Task: estimate the TASK on r2SCAN geometries result for the F-43m phase of SiGe with V-for-Ge substitution at 6.25% of the Ge positions (doping level 1.5×10²¹ cm⁻³) (chemically ordered alloy, periodic neutral impurities, r2SCAN lattice of the undoped host, spin-orbit coupling neglected) (remark: not checked against measurements).
Answer: average energy of the spin-majority V d-derived level within the conduction band, referenced to the valence-band maximum 1.31 eV, bottom of the V d level in the majority-spin channel of the conduction band, relative to the valence band maximum 1.01 eV, top of the majority-spin V d level in the conduction band above the valence band edge 1.66 eV, filling fraction of the majority-spin V d state in the conduction band 0.0 % and percentage of the majority-spin V d level in the conduction band residing on V 58 %